DFT results

compound	space group	system	functional	remark	ω$_{max}$(Γ) [cm^-1]
PbClI	P3m1, No. 156	-	r²SCAN+rVV10	without LO-TO splitting	153
Al$_{2}$PSb	P3m1, No. 156	-1.5% strain applied along the [11$\bar{2}$0] axis	GGA-PBEsol	without LO-TO splitting	414
Ti2Pt2GeSi	R3m	-3% biaxial strain in the (0001) plane	GGA-PBEsol	without LO-TO splitting	332
Na$_{4}$Fr$_{4}$Te$_{3}$Se	I4mm, No. 107	+2% strain applied along the [110] axis	HISS	without LO-TO splitting	184